Computed values

| Formula | System | Method | Remark | W–H bond length [Å] | Lower end of the W–W bond-length range [Å] | Longest W–W bond [Å] | r(W_surf–Se_ads) [Å] |
|---|---|---|---|---|---|---|---|
| adsorbate-free W(110) | surface W atom (bonded to H and 10 W, and to Se of the adsorbate; 0.1 Å above the adsorbate-free surface's top heavy atom) beside reacted H2Se (split into Se (on W) and 2 × H (on W)), surface coverage 0.88 nm⁻² | r²SCAN+rVV10 | other products may be lower | 2.03 | 2.73 | 3.19 | 2.85 |